According to PBEsol ΔSCF on r2SCAN+rVV10 geometries, a C atom (in C3H10N, which has no bond to the surface; bonded to 2 H, N and C) of reacted HNEtMe (turned into C3H10N (with H from the slab, with no bond to the surface)) on α-quartz SiO2(0001) surface at a geminal hydroxyl coverage of 9.7 nm⁻² (surface coverage 0.70 nm⁻²) (remark: not checked against measurements; other products may be lower) has a core-level C 1s binding-energy shift (relative to C bonded to 2 H, N and C in gaseous HNEtMe) of 1.11 eV.